Calculated properties

PBE gives a nanosheet of Hf1 Pt3 Se8 (+1.6% in-plane biaxial strain) an ionization potential of 5.59 eV. r²SCAN gives a nanosheet of In1 Nb2 S4 Sc1 Se4 (remark: doubtful) an ionization potential of 5.66 eV. r²SCAN gives a nanosheet of Al1 B1 Sb2 an ionization potential of 5.00 eV. PBE predicts that a sheet of GaS has an ionization potential of 6.22 eV. r²SCAN gives a nanosheet of ordered In₀.₅Ga₀.₅Se (+2.25% in-plane biaxial strain) (remark: doubtful) an ionization potential of 6.12 eV. PBEsol+D3(BJ) predicts that a nanosheet of Bi4 Pb1 Sn1 Te8 (remark: doubtful) has an ionization potential of 5.27 eV. HSE06@PBE gives a nanosheet of Cl1 N1 Zr1 an ionization potential of 7.10 eV. PW91 predicts that a nanosheet of Bi2 Te3 (+2% in-plane biaxial strain) has an ionization potential of 5.54 eV. WC gives a nanosheet of Ba1 Ge1 O2 an ionization potential of 2.92 eV. LAK predicts that a nanosheet of S1 Se1 Sn1 Zn1 (uniaxially strained in-plane by +2%, normal to a shortest lattice vector) (remark: doubtful) has an ionization potential of 5.00 eV. rSCAN gives a nanosheet of In1 Sb1 Se1 Te2 (using the BiSbSeTe₂ cell parameters) (remark: doubtful) an ionization potential of 5.07 eV. PBE gives a sheet of SnPtS4 (+2% biaxial strain in its plane) an ionization potential of 6.23 eV. HSE06@PBE predicts that a sheet of Ga2SeS (remark: doubtful) has an ionization potential of 6.65 eV. LDA predicts that a nanosheet of Cr1 Ge1 Te3 has an ionization potential of 5.05 eV. HSE06 gives a nanosheet of Hf1 S2 an ionization potential of 6.89 eV. PBE gives a nanosheet of Bi2 Se3 an ionization potential of 6.00 eV.